## CoAgCs2F6 (#225)
DFT (PBEsol) results
formation energy: -2.05 eV/atom

## TaAs2 (#139)
DFT (PBE) results
formation energy: -0.24 eV/atom

## CdGe2SiTe5 (#156)
DFT-LDA results
formation energy: -0.05 eV/atom

## NiMnBi2O6 (#14)
PBE+U results
formation energy: -1.63 eV/atom